Computed values

## PdNi2Ge4 in R-3m, rhombohedral, Vac(Ge)^{0} center (6-fold site), supercell of 28 atoms
PBEsol results
N(E) within ~0.4 eV of EF: 0.377 states/eV per atom

## PtSnTa2Se8 in P3m1, trigonal, Vac(Se)^{0} center (site 7 of 8), supercell of 36 atoms
OFR2 results
N(E) within ~0.4 eV of EF: 0.313 states/eV per atom

## Mg12PtIn3 in P4/mmm, tetragonal, Pt(i)^{0} center, supercell of 32 atoms
PBEsol results
N(E) within ~0.4 eV of EF: 0.401 states/eV per atom

## calcium metastannate (CaSnO3), (110)-oriented slab, ~12 Å thick, indexed on the ordered crystal's axes, outermost Ca replaced by Sr
HSE06 results
remark: doubtful: the cells may differ in a second way, such as a distortion that only some of them made, so their differences needn't come from the stated change
calculated lowest direct band-gap energy E_dir: 3.547 eV

## Tl4InBr5(110) slab in I4/m, tetragonal, 14.6 Å thick film
PBEsol results
electron affinity: 3.07 eV

## KTlS(100) slab in P21/m, monoclinic, 11.1 Å thick film
r2SCAN+SOC results
electron affinity: 1.73 eV

## CaRhGe2 in C2/m, monoclinic
r2SCAN+SOC results
N(E) within ~0.4 eV of EF: 0.472 states/eV per atom

## BaMnS2O8 in R-3, rhombohedral, Cu(i)^{0} center, supercell size: 36 atoms, reference: pure elements
r²SCAN results
formation energy: 4.69 eV